Calculated properties

OsIrAl2 (space group Fm-3m) by PBEsol → magnetic moment per atom 0.0 Bohr magnetons per atom
LiCuTeBr6 (space group R3) by r2SCAN+D4 → magnetic moment per atom 0.0 Bohr magnetons per atom
LiNiSb (space group F-43m, cubic) by r2SCAN → magnetic moment per atom 0.0 Bohr magnetons per atom
RbBiF4 (space group Cmc21, orthorhombic) by r2SCAN → magnetic moment per atom 0.0 Bohr magnetons per atom
L12 MgPt3 by r2SCAN → magnetic moment per atom 0.0 Bohr magnetons per atom
MgNiO2 (space group Fd-3m, cubic) by r2SCAN+U → magnetic moment per atom 0.5 Bohr magnetons per atom
Cs2LiInBi2 (space group Ibam, orthorhombic) by r2SCAN+rVV10 → magnetic moment per atom 0.0 Bohr magnetons per atom
Li2Ge2Te3 (space group R-3m) by r2SCAN+rVV10 → magnetic moment per atom 0.0 Bohr magnetons per atom